When B₂F₂O₃Pb (P31m) is calculated with r2SCAN (remark: signs depend on the cell's orientation), the second-harmonic coefficient (d11) is 2.07 pm/V, the second-harmonic coefficient (d33) is 1.99 pm/V and the second-harmonic coefficient (d31) is 0.51 pm/V. When F₄MnTl (C2/c) (at T = 300 K) is calculated with r2SCAN+U, the lattice thermal conductivity (a) is 0.70 W/(m K), the lattice thermal conductivity (b) is 0.94 W/(m K) and the lattice thermal conductivity (c) is 1.0 W/(m K).